[r²SCAN] rubidium chlorochromate (P2_1/c): maximum phonon frequency = 1045 1/cm, highest longitudinal-optic mode frequency at the Brillouin zone centre = 1045 1/cm, arithmetic mean of the phonon frequencies = 317 1/cm, Debye characteristic temperature from the first moment of the phonon spectrum = 608 K, largest gap in the phonon spectrum = 492 1/cm, zero-point energy correction = 59.0 meV per atom
[HSE06+SOC] Y3NbO7 (C222_1), hole transport: maximum S²σ/τ at 300 K for abs(S) ≥ 100 μV/K = 6.2 ×10¹⁰ W/(m K² s)
[r²SCAN and r²SCAN+rVV10] BaGeSiS4 (P2_1/m): εs = 10.1
[r²SCAN] SrZnOS (P63mc): mean on-site force constant Φii of Sr = 125 N/m, mean on-site force constant Φii of Zn = 126 N/m, mean on-site force constant Φii of O = 163 N/m, mean on-site force constant Φii of S = 107 N/m